Simulation summary

[TM] Sr2SI2 (space group C2/m, No. 12): computed band-gap energy = 3.02 eV
[HSEsol+SOC] Ta4RhGa (space group I422, No. 97): computed band-gap energy = 0.00 eV